Formula  Symmetry  Functional  Remark  Calculated electronic band gap [eV]  lab value
intermetallic Ta$_{2}$Os$_{3}$In  P$\bar{3}$m1  r²SCAN  -  0.00  -
strontium silver fluoride (SrAg$_{2}$F$_{4}$)  P4/mmm  r2SCAN+rVV10  -  1.13  -
BiGaTiS5  Pnma  r2SCAN+rVV10  -  0.51  -
Mn14CoGe  Pm-3m  r²SCAN  -  0.00  -
diruthenium trisilicide  P2$_{1}$/c  r²SCAN  -  0.69  Ru2Si3 (Pbcn): band gap = 1.1 eV (300 K)
AgC$_{2}$Sb  C2/m  r2SCAN+rVV10  -  0.00  -
Al₂BiO₅  Pnma  r2SCAN+rVV10  -  0.43  -
Mn$_{2}$CrSr$_{2}$P$_{2}$O$_{2}$  I4/mmm  r²SCAN  -  0.42  -
cobalt monosilicide  Pnma  r²SCAN  -  0.10  -
phenakite-type dilithium tetrafluoroberyllate  -  HSE06  -  10.10  -
yttrium nickel titanium sulfide (YNiTiS$_{5}$)  Cm  r2SCAN+rVV10  -  0.00  -
K4Na2Hg3PbSn2  Cmcm  HSE06 with spin-orbit coupling  -  0.46  -
lithium strontium arsenide (LiSrAs)  Pnma  G0W0 with spin-orbit coupling  -  2.10  -
intermetallic Ni$_{3}$Rh$_{5}$  P$\bar{6}$m2  r²SCAN  -  0.00  -
SrMnC$_{2}$O$_{6}$  P$\bar{3}$1c  r2SCAN+U  -  4.29  -
CsO₂Ru  I4̄2d  HSE06  -  0.00  -
(NO2)2Zr4(NO3)(PO4)2(OH)F10  P1  HSEsol  -  4.23  -
half-Heusler CoNbSb  F$\bar{4}$3m  r²SCAN  -  0.00  -
Li5Cd4Al2VS12  P2  HSE06  -  1.78  -
anti-Ruddlesden–Popper Ca$_{4}$As$_{2}$O  -  DD-r2SCANH with spin-orbit coupling  -  2.22  -
BaSrGa2Se5  C2/c  r²SCAN  -  2.55  -
samarium silver uranium oxide (SmAgUO$_{5}$)  P2$_{1}$/c  r²SCAN  4f levels left out  1.68  -
zirconium tantalum vanadium selenide (ZrTaV$_{2}$Se$_{6}$)  P$\bar{1}$  r2SCAN+rVV10  -  0.00  -
lithium yttrium indium fluoride (Li$_{3}$Y$_{2}$InF$_{12}$)  P2/c  HSE06  -  6.94  -
Be4Te3Se  P-4m2  HSE06  -  2.63  -
copper zinc sulfide (Cu$_{4}$ZnS$_{3}$)  C2  HSE06  -  1.63  -
scandium vanadium oxide (Sc$_{2}$V$_{3}$O$_{6}$)  Pnma  r2SCAN+U  -  1.76  -
tantalum platinum carbide (Ta$_{5}$PtC$_{4}$)  P6$_{3}$/mmc  PBEsol  -  0.00  -
yttrium manganese telluride (YMnTe$_{3}$)  Cmcm  HSE06+D3  -  0.00  -
tantalum osmium boride (TaOsB)  Pmma  r²SCAN  -  0.00  -
ZrBe2C2  P-3m1  HSE06  -  0.00  -
scandium chromium sulfide (Sc$_{2}$Cr$_{3}$S$_{12}$)  P321  HSE06  -  0.73  -